ZrTiSn2S4Se4, sheet by WC -> ΔE_mix vs. isostructural 2D TiSnS2Se2 and 2D ZrSnS2Se2 4.432 meV/atom